| crystal | symmetry | case | method | remark | result |
|---|---|---|---|---|---|
| O vacancy near the interface of Hf₀.₅Zr₀.₅O₂/SiO₂ on Si(001) | - | 1.1 Å into the amorphous Hf0.5Zr0.5O2 from interface 2, the first interface of SiO2 with Hf0.5Zr0.5O2, at a site bonded to 1 Hf + 2 Zr | HSE | one site in one model; not converged with the cell's size; a lower structure may be missing; this method missed its lab check; includes rebonding | ΔQ = (Σ mi ΔR_i²)^½ between charge states +2 and 0 14.1 amu^½ Å |
| β-Ga₂O₃ | C2/m, No. 12 | Mg–Hf complex (Mg_Ga–Hf_Ga), charge +1, spin 1/2, on the Ga site with 6 O at a mean 2.00 Å and the Ga site with 6 O at a mean 2.00 Å, about C1 symmetry, nucleus: O with 3 Ga at 1.84 to 1.96 Å, 3.03 Å from the atom with the most spin | DD-PBE0 on HSE06 geometries | - | a_iso(¹⁷O) -4.13 MHz; anisotropic ¹⁷O hyperfine coupling constant b (A∥ = a + 2b) -3.94 MHz; oxygen-17 quadrupole coupling constant (QCC) 4.72 MHz; N↑ − N↓ in the atom's Voronoi cell 0.020 electrons |
| the aqueous cleavage of the Ti-O bond of Ti(OH)F2-OTi(OH)3 (a cluster model of TiO2) by H3PO4 | - | 3 further explicit waters, etchant at 1 mol/L, a path on which the metal first binds the new group | LC-ωPBE-D3(BJ)/SMD//B3LYP-D4 | this method missed its lab check; includes the metal's uptake of water; the metal may hold too few waters; forms with a further bridge, which can be much lower, were left out | ΔG of the reactant complex vs. separated reactants (25 °C) -22.4 kJ/mol; Gibbs free energy of the first transition state (Ti-O bond formation) relative to the separated reactants at 25 °C -7.2 kJ/mol; ΔG for forming the first intermediate, with the bond unbroken and a new non-water ligand on the metal, from the separate reactants at 25 °C -57.0 kJ/mol; ΔG‡(TS2) with respect to the separated reactants for Ti–O bond formation at 25 °C -30.1 kJ/mol; Gibbs free energy of the second intermediate (bond intact, new non-water ligand on the metal) relative to the separated reactants at 25 °C -48.9 kJ/mol; G(TS3, 2 H transfers) − ΣG(isolated reactants) at 25 °C -7.2 kJ/mol |
| amorphous Ga-Zn oxide (Ga:Zn = 5:1) | - | O atom (bonded to 3 Ga at 1.83 to 1.88 Å), defect-free, quenched sample 5 | LAK on r2SCAN geometries | such values missed their lab check; a learned potential made the glass | nuclear quadrupole coupling constant C_Q of ¹⁷O 5.48 MHz |